Calculated properties

TaNiAl(0 1 3) in Amm2 was studied in DFT (r2SCAN), where its E_surf equals 2.52 J/m².
Within DFT (r2SCAN), paraelectric LiTaO3(01-15) (remark: perhaps lowered by a distortion) is found to have an E_surf of 1.19 J/m².
Ag2GaAlTe4(1 2 1) in I-4 was studied in DFT (r2SCAN), where its E_surf equals 0.40 J/m².
Within DFT (r2SCAN), Pd13Te2(4 0 -1) in C2/m is found to have an E_surf of 1.17 J/m².
Within r2SCAN+rVV10, Ca4ZnSe5(11-20) in R3m is found to have an E_surf of 0.46 J/m².
Pt4Au5(1 1 0) in I4/mmm was studied in DFT (r2SCAN), where its E_surf equals 1.44 J/m².
Within DFT (r2SCAN), the (100) surface of Gd2B4O9 in P-1 is found to have an E_surf of 0.88 J/m².
LiEr4Ge4(1 2 1) in Pnma was studied in DFT (r2SCAN), where its E_surf equals 1.19 J/m².
Within DFT (r2SCAN), La2SbS5(1 0 1) in Pbam is found to have an E_surf of 0.57 J/m².
Within DFT (r2SCAN), Tb2RhAl3(11-22) in P6_3/mmc is found to have an E_surf of 1.39 J/m².
Within r2SCAN+U, Cu2O3(11-23) in R-3c is found to have an E_surf of 1.03 J/m².
Within DFT (r2SCAN), Ag2GeSeS2(0 1 0) in Cmc2_1 is found to have an E_surf of 0.25 J/m².